compound & functional & result \\
\hline
one tantalum atom incorporated on the silicon sublattice of CoSi at 3.0 Å below the Co/Si-terminated (100) face & rev-vdW-DF2 & height of Ta relative to the top atomic plane of the clean surface -2.91 Å; shift of Ta from its lattice site 0.08 Å; shortest Ta–Co distance 2.44 Å; shortest Ta–Si distance 2.70 Å; AIM atomic charge q_Ta 1.16 e; maximum displacement of the host atoms 0.24 Å \\
single Ta-for-Al substitution 2.5 Å under the mixed Al–Sc termination of Al$_3$Sc(111) & rev-vdW-DF2 & height of Ta relative to the top atomic plane of the clean surface -2.47 Å; shift of Ta from its lattice site 0.04 Å; shortest Ta–Al distance 2.84 Å; shortest Ta–Sc distance 2.89 Å; AIM atomic charge q_Ta -0.67 e; maximum displacement of the host atoms 0.10 Å \\
single Ta-for-Al substitution 2.2 Å under the mixed Al–Ir termination of IrAl(110) & rev-vdW-DF2 & height of Ta relative to the top atomic plane of the clean surface -2.12 Å; shift of Ta from its lattice site 0.13 Å; shortest Ta–Ir distance 2.53 Å; shortest Ta–Al distance 2.98 Å; AIM atomic charge q_Ta 1.54 e; maximum displacement of the host atoms 0.15 Å \\